Computed values

Task: estimate the r²SCAN result for a BaPt2(111) slab (Fd-3m, #227) (remark: on (111), next to Ba and Pt).
Answer: r2SCAN activation energy for dissociation of adsorbed N2 3.56 eV, r2SCAN E_act for surface dissociation of N2 (gas-phase initial state) 2.30 eV, N2 dissociated-state energy with the fragments next to each other (r2SCAN meta-GGA) 2.06 eV and N2 dissociation TS energy (r2SCAN) 2.296 eV

Q: What does RPBE give for Ti4ZnGa3 (Fmmm, #69) (remark: +0.84 eV and +0.99 eV on other faces)?
A: The RPBE-calculated ΔE_ads(H) − ΔE_ads(OH) is 0.64 eV.

Q: What does r²SCAN give for a Ge3Te4(10-14) slab (R-3m, #166) (remark: perhaps lowered by a distortion)?
A: The γ_surf is 0.21 J m-2.

Task: estimate the r2SCAN+rVV10 result for NaTl(SO4)2 (C2/m, #12).
Answer: calculated band gap 2.63 eV

Task: estimate the r²SCAN result for a Nb3SnC(130) slab (Cmcm, #63).
Answer: γ_surf 1.61 J m-2

Q: What does r²SCAN give for MgHfF6 (Fm-3m, #225)?
A: The magnetization M is 0.00 μB per atom.

Task: estimate the r²SCAN result for the F_i defect in Zr5O2N5 (C2/m, #12).
Answer: binding energy for single-F insertion 1.68 eV, effective volume of one added fluorine atom 10.5 Å³ and change in the cell's net magnetic moment due to a single fluorine interstitial 0.00 Bohr magnetons

Q: What does r²SCAN give for NiGe(BO3)2 (R-3) (face: (1 0 4))?
A: The η_OER is 0.65 V, the ΔG(OH* → O*) is 1.81 eV and the free energy of adsorption ΔG_ads of OH is 1.88 eV.

Q: What does r²SCAN give for the (10-1) face of Ba2SiS4 (barium orthothiosilicate) (P21/m, #11)?
A: The γ_surf is 0.29 J m-2.

Q: What does r2SCAN+rVV10 give for La2ZrSe5 (Pnma, #62)?
A: The calculated band gap is 1.07 eV.

Task: estimate the r2SCAN+rVV10 result for CaAl2Se2S2 (Fddd, #70) (no spin).
Answer: average volume per atom 23.1 A^3/atom

Task: estimate the r2SCAN+U result for Ca4Mn3SbO12 (P-1, #2).
Answer: average volume per atom 11.0 A^3/atom